HSE06-D3(BJ)//r2SCAN+rVV10 run on amorphous HfO2 surface with an OH density of 6.7 nm⁻², reaction [C2H3O2]* + Hf(NO3)4 → NO3* + [C2H3O2]Hf(NO3)3* at a full inhibitor layer of acetic acid (bound by AcOH + OH* → C2H3O2* + H2O; 6.7 per nm²), less one molecule per cell,, 1.19 nm² cell (remark: not checked against measurements; one patch of a glass that a learned potential made) finished: final-state energy with products adsorbed, relative to reactants at infinite separation = -0.43 eV